Computed values

RhNiAuIn (F-43m); HSEsol; electronic density of states near the Fermi level (within about 0.4 eV) 0.273 states/eV per atom
D88 Zr5Si3, Bi(Zr) (8-fold site), 3.33% Bi substitution; r2SCAN meta-GGA; electronic density of states near the Fermi level (within about 0.4 eV) 0.525 states/eV per atom
Ba2GaSi3 (Fmmm); WC; electronic density of states near the Fermi level (within about 0.4 eV) 0.494 states/eV per atom
Al2CuSr (R-3m, #166), Ca(Sr), sublattice concentration 1/8; HISS; electronic density of states near the Fermi level (within about 0.4 eV) 0.427 states/eV per atom